- hafnium aluminum germanide HfAlGe [#63]: r2SCAN volume 18 Å3/atom
- CS$_{2}$ [#64], at 4 GPa: LDA reciprocal of the direction-averaged inverse hole effective mass 0.678 m0, VRH shear modulus G 11.81 GPa, E$_{Hill}$ 31.54 GPa, Voigt-Reuss-Hill Poisson ratio ν$_{VRH}$ 0.335